4H-carborundum, point defect Cᵢ, 4H polytype, charge 0, spin 1, about Cs symmetry / hybrid DFT (HSE06) (remark: such values missed their lab check; not corrected for spin contamination; values under 150 MHz may be the supercell's) / ZFS parameter D (spin-spin only): 2273 MHz / unsigned ZFS E value (electron spin dipolar term only): 77 MHz